First-principles data

HSE06 on r²SCAN geometries run on amorphous InGaZnO4 quenched at 270 K/ps, In atom (bonded to 6 O; to 5 O without the defect; 2.59 Å from the defect) at interstitial H (charge -1; as a hydroxyl; nearest metals Zn at 2.4 Å, Zn at 2.4 Å, In at 2.5 Å, Ga at 2.6 Å and In at 2.6 Å) (remark: such values missed their lab check, which had only other elements; a learned potential made the glass; metals trap two of the electrons, and in HSE06 such forms are almost never as stable as charge +1; the sign means little, as η is near 1) finished: ¹¹⁵In C_Q = -138 MHz
PBEsol ΔSCF on r²SCAN+rVV10 geometries run on bare Ir(111), surface Ir atom (bonded to 12 Ir; 2.2 Å below the surface's top heavy atom; one of 16 alike) finished: binding energy of the Ir 4f7/2 photoemission line (zero at the Fermi level, calibrated using one measured line) = 60.96 eV, Ir 4f7/2 BE shift from the substrate signal = 0.15 eV
r²SCAN run on Mo substituting for Al at the Σ3 (112)[1-10] symmetric tilt grain boundary in CsCl-type RuAl, 1.15 solute atoms per nm² finished: nearest-neighbor Mo-Ru distance (shortest) = 2.53 Å, nearest-neighbor Mo-Al distance (shortest) = 3.01 Å, Bader charge qB of the Mo impurity = 0.84 e, extra boundary-normal displacement of the grains compared with the clean boundary (positive = expansion) = 0.03 Å
HSE06 on r²SCAN geometries run on amorphous phase of In-Ga-Zn-O with 3:1:1 cation stoichiometry, O atom (bonded to 3 In at 2.04 to 2.08 Å), defect-free, quenched sample 1 (remark: such values missed their lab check; a learned potential made the glass) finished: ¹⁷O quadrupolar coupling constant C_Q = 4.31 MHz
CCSD(T)//ωB97X-D3(BJ) run on electron-induced heterolysis AlH(NCO) → AlH⁺ + NCO⁻ in the gas phase (remark: not checked against measurements) finished: thermodynamic energy threshold E_thr at 0 K = 8.49 eV
GGA-PBEsol run on monoclinic (P21/c) ZrO2 with La on 12.5% of the cation sites and compensating vacancies on 3.12% of the O sites, with the dopants filling adjacent cation planes in turn, normal to the polar phase's c axis, stress-free, Zr28La4O62 cell (remark: not checked against measurements) finished: smallest of the three pseudocubic lattice parameters = 5.176 Å, pseudocubic lattice parameter bpc, with apc ≤ bpc ≤ cpc = 5.255 Å, maximum pseudocubic lattice parameter = 5.344 Å
rev-vdW-DF2 run on sublimation 1/2 Zn2(C11H17)2(s) → ZnC11H17(g) (C11H17 has SMILES CCc1c(C)c(C)[c-](C)c1C), molecular crystal, space group P-1, 2 formula units per primitive cell (remark: this method missed its lab check on differences between like compounds; this functional's sublimation energies depend on the pseudopotentials) finished: ΔE_sub (static, no vibrations) = 217.1 kJ mol⁻¹, ΔH_subl at 298 K (est., static energy less 2RT) = 212.2 kJ mol⁻¹
r²SCAN+rVV10 run on borophosphosilicate glass with a 3:2:14 molar ratio of boron to phosphorus to silicon (model composition Si28B6P4O75), reaction P-O + H2 → P-H + H-O of one molecule with one P-O bond, at one 1.57 Å bond picked as typical, with the attacked P bonded to 4 O, and the leaving O to 1 P and 1 Si at an angle of 128° to the bond (remark: this method missed its lab check on reaction energies; the glass is a bond-switching model) finished: ΔG of reaction at 25 °C, 1 bar per gas = 1.06 eV, ΔG of reaction at 400 °C, 1 bar per gas = 1.53 eV, ΔG of reaction at 900 °C, 1 bar per gas = 2.15 eV
optB88-vdW//r²SCAN+rVV10 run on bare TiN(100) surface, reaction EtOH → C2H5O* + H* (by C-H scission, on the surface's metal atoms; EtOH = ethanol), 1.16 nm² cell (remark: not checked against measurements) finished: adsorbed-product state energy with respect to the isolated reactants = -0.20 eV
rev-vdW-DF2//r²SCAN+rVV10 run on CoCl2(10-14), reaction Co(acac)* + Cl* + Hacac(g) → Co(acac)2* + HCl(g) at a top Co atom (originally bonded to 5 Cl), 1.49 nm² cell (remark: not checked against measurements; its electronic state is in doubt) finished: energy change on ligand uptake = 0.20 eV
r²SCAN+rVV10 run on a-HfO2 slab with 6.7 surface OH per nm², reaction O-[C4H12NSi]* + MoCl5 → O-MoCl4* + [C4H12NSi]Cl at a full inhibitor layer of bis(dimethylamino)dimethylsilane (bound by SiMe2(NMe2)2 + H* → SiC4H12N* + C2H7N; 1.7 per nm²), 1.19 nm² cell (remark: an unconfirmed saddle; one patch of a glass that a learned potential made; other bonds change too) finished: reacting Si···Cl separation at the transition state = 2.39 Å, reacting Mo···O separation at the transition state = 1.74 Å, reacting Si···O separation at the transition state = 2.10 Å, reacting Mo···Cl separation at the transition state = 2.54 Å
r²SCAN ΔSCF on r²SCAN+rVV10 geometries run on gaseous tris(dimethylamino)arsine (As(NMe2)3), N atom (bonded to 2 C and As; one of 3 alike), isolated molecule (remark: its lab check passed, but lacked some of these elements) finished: N 1s binding energy (referenced to the vacuum level, calibrated to one measured line) = 403.63 eV, ΔBE(N 1s) vs. gas-phase NH3 (reference N bonded to 3 H) = -1.89 eV, N 1s binding-energy shift excluding final-state relaxation, relative to N coordinated to 3 H in gaseous NH3 = 0.29 eV, final-state relaxation contribution to the N 1s chemical shift from nitrogen bonded to 3 hydrogen atoms in the free NH3 molecule = -2.18 eV